Compound & Case & Theory & Remark & Result \\
\hline
hydroxyl-covered α-Al2O3(0001) surface bearing 15.3 bridging OH groups nm⁻² & reaction O-HfCl3* + H2O → O-HfCl2(OH)* + HCl (co-reactant's ligand exchange; following O-H* + HfCl4 → O-HfCl3* + HCl; the grafted Hf is bonded to one O and two OH of the surface), surface cell area 1.37 nm² & RPBE//r2SCAN+rVV10 & r2SCAN+rVV10 missed its lab check on barriers & energy barrier from a local minimum to a saddle point, largest along the path 0.69 eV; energy of the transition state above the separated reactants 0.36 eV; reverse activation energy, taken as the largest rise from a minimum to a saddle point 0.22 eV \\
α-cristobalite SiO2(101) with a single-silanol density of 4.9 nm⁻² & reaction O-H* + SiH3(NsBu2) → O-SiH2(NsBu2)* + H2 (first ligand exchange; NsBu2 = di-sec-butylamido), 1.63 nm² surface cell & HSE06-D3(BJ)//r2SCAN+rVV10 & r2SCAN+rVV10 missed its lab check on barriers & reaction barrier with respect to the adsorbed initial state 1.56 eV; ΔETS (vs. separated reactants) 0.76 eV; reverse energy barrier from the product state before desorption 2.30 eV; overall barrier Eb (biggest climb from any state to a downstream state, up to and including desorption) 1.56 eV \\
otherwise H-covered Si(001)-2×1 with rebonded SB steps & reaction SiH3CH3(g) → SiH3* + CH3* (dissociative adsorption) at the two atoms of the upper terrace's last dimer (bare Si and bare Si), 4.73 nm² cell & rev-vdW-DF2//r2SCAN+rVV10 & r2SCAN+rVV10 missed its lab check on barriers; a bare dimer is flat rather than buckled in some state & energy barrier measured from the adsorbed state 1.20 eV; energy of the transition state above the separated reactants 0.86 eV; reverse reaction barrier 2.98 eV; ΔE‡_overall, largest rise from any state to a subsequent one 1.20 eV \\
clean GaAs(110) surface & etch step NF3(g) → F (on 1 Ga) + NF2 (on 1 As) (NF3 breaking its N-F bond), 1.35 nm² supercell & rev-vdW-DF2//r2SCAN+rVV10 & not checked against measurements & activation energy Ea with respect to the adsorbed reactant state 0.09 eV; ΔETS vs. isolated reactants -0.07 eV; activation energy of the reverse reaction 1.95 eV; effective activation energy Ea,eff (greatest rise from any state to any later state) 0.09 eV \\
clean Ge(111)-2×2 adatom surface & reaction H2O(g) → OH* + H* (dissociative adsorption; OH goes to the Ge adatom and H to the Ge rest atom) at an adatom and the nearest rest atom (bare Ge and bare Ge), surface cell area 1.66 nm² & r2SCAN+rVV10 & this method missed its lab check on barriers & energy barrier measured from the adsorbed state 0.59 eV; energy of the transition state above the separated reactants 0.31 eV; reverse reaction barrier 1.12 eV \\
(0001)-oriented β-Si3N4 capped with F and NH at respective areal densities of 6.0 and 6.0 per nm² & etch step (*N)2(*NH)SiF + HF(g) → (*N)(*NH)SiF2 + *NH (HF breaking the Si-N back bond (to *N)), 1.50 nm² supercell & RPBE//r2SCAN+rVV10 & r2SCAN+rVV10 missed its lab check on barriers & activation energy Ea with respect to the adsorbed reactant state 1.33 eV; ΔETS vs. isolated reactants 1.35 eV \\
hydroxylated anatase TiO2(001) with 4.7 terminal OH/nm² & reaction O-H* + O-Ti(OtBu)3* → (O)2Ti(OtBu)2* + tBuOH (later ligand exchange; following O-H* + Ti(OtBu)4 → O-Ti(OtBu)3* + tBuOH; the grafted Ti is bonded to one O and one OH of the surface), surface cell area 1.28 nm² & ωB97M-V//r2SCAN+rVV10 & r2SCAN+rVV10 missed its lab check on barriers & activation barrier 0.21 eV; energy barrier of the reverse surface reaction, from adsorbed products 0.08 eV \\
hydroxylated (-111) surface of monoclinic HfO2, bearing 2.3 terminal and 2.3 bridging OH groups per square nanometre & reaction O-H* + O-AlMe(OiPr)* → (O)2Al(OiPr)* + CH4 (later ligand exchange; following O-H* + AlMe2(OiPr) → O-AlMe(OiPr)* + CH4; the grafted Al is bonded to one O and one OH of the surface), surface cell area 1.31 nm² & r2SCAN+rVV10 & this method missed its lab check on barriers & activation barrier 1.70 eV; energy barrier of the reverse surface reaction, from adsorbed products 1.03 eV \\
(NH2 + H)/AlN(10-10) at a coverage of one NH2 on each surface Al and one H on each surface N & reaction N-AlH2(NEtMe2)* + NH3 → N-AlH(NH2)(NEtMe2)* + H2 (co-reactant's ligand exchange; following N-H* + AlH3(NEtMe2) → N-AlH2(NEtMe2)* + H2; the grafted Al is bonded to one N and two NH2 of the surface), 0.93 nm² surface cell & RPBE//r2SCAN+rVV10 & r2SCAN+rVV10 missed its lab check on barriers; a ligand had already left the adsorbed group, unlike in the equation; the reference surface relaxed to a lower form; the starting fragment isn't quite the equation's & reaction barrier with respect to the adsorbed initial state 0.38 eV; ΔETS (vs. separated reactants) 0.72 eV; reverse energy barrier from the product state before desorption 1.00 eV; overall barrier Eb (biggest climb from any state to a downstream state, up to and including desorption) 0.72 eV \\
hydroxylated rutile SnO2(110) with 4.7 terminal OH and 4.7 bridging OH per nm² & reaction O-H* + SnMe4 → O-SnMe3* + CH4 (first ligand exchange), surface cell area 1.29 nm² & HSE06-D3(BJ)//r2SCAN+rVV10 & r2SCAN+rVV10 missed its lab check on barriers; sensitive to the slab's thickness & energy barrier measured from the adsorbed state 1.25 eV; energy of the transition state above the separated reactants 0.70 eV; energy barrier of the reverse surface reaction, from adsorbed products 2.06 eV; max(Ej − Ei) over all states i and later states j of the reaction path, including the desorbed state 1.25 eV \\
monolayer MoS2, with one top S in 16 missing & reaction WF6 → WF5* + F* (dissociative adsorption), 1.40 nm² cell & r2SCAN+rVV10 & this method missed its lab check on barriers; the saddle covers only part of the step & energy barrier measured from the adsorbed state 1.05 eV; energy of the transition state above the separated reactants 0.72 eV; reverse reaction barrier 0.47 eV; ΔE‡_overall, largest rise from any state to a subsequent one 1.05 eV \\